First-principles data

- double perovskite Ba2ScTaO6: HSE volume 14 A^3/atom